First-principles data

diffusion of the pair of substitutional As and a vacancy on Si sites along the Σ5 (310)[001] symmetric tilt grain boundary in fluorite CoSi2 by PBEsol (remark: not checked against measurements) => segregation energy from the same defect in bulk CoSi2 (negative if bound) -1.63 eV